Within LDA, the Ta-Nb-V compound Ta10NbV in C2/m, No. 12 (remark: doubtful: it includes the strain energy of another functional's geometry) is found to have a ΔE_mix vs. P2/m Ta5Nb and P2/m Ta5V of 2.483 meV atom⁻¹.